GGA-PBEsol run on Co1 Cu1 Ni1 Rh1 (Pmm2) (remark: doubtful: it includes the strain energy of another functional's geometry) finished: ΔE_mix vs. Pmm2 RhCo2Ni and Pmm2 RhCu2Ni = 75.69 meV/atom